DFT results

Q: What does r²SCAN give for Li7VAs4 [C2/c]?
A: The mean atoms-in-molecules (AIM) basin volume for Li is 3.8 Å³, the mean atoms-in-molecules (AIM) basin volume for V is 12.1 Å³ and the mean atoms-in-molecules (AIM) basin volume for As is 43.8 Å³.